DFT results

Task: estimate the PBEsol on HSE06 geometries result for the manganese-aluminum pair (Mn_Ga–Al_Ga) in wurtzite gallium mononitride (space group P63mc) (charge 0, spin 2, about Cs symmetry, nucleus: Ga with 4 N at 1.94 to 1.98 Å, 3.16 Å from the atom with the most spin) (remark: the isotropic part lacks core polarization).
Answer: isotropic ⁶⁹Ga hyperfine coupling a 12.3 MHz and axial ⁶⁹Ga hyperfine coupling b (A∥ = a + 2b) 0.66 MHz

Task: estimate the HSE06 result for the oxygen-tin pair (O_i–Sn_Ga) in β-gallia (space group C2/m) (charge 0, spin 1/2, on the Ga site with 6 O at a mean 2.00 Å, about C1 symmetry, nucleus: Ga with 5 O at 1.86 to 2.01 Å, 2.01 Å from the atom with the most spin) (remark: this charge is never the stable one; the isotropic part lacks core polarization).
Answer: isotropic ⁶⁹Ga hyperfine coupling a -82.1 MHz and axial ⁶⁹Ga hyperfine coupling b (A∥ = a + 2b) -1.81 MHz